regular Si-Si bond with added OH near the interface of SiO2 on Si0.75Ge0.25(001) strained to Si, z = 1.6 Å into Si0.75Ge0.25, with z = 0 at interface 1 by HSE (remark: one site in one model; its depth differs with its charge) → total spin magnetisation in charge state -1 0.00 μ_B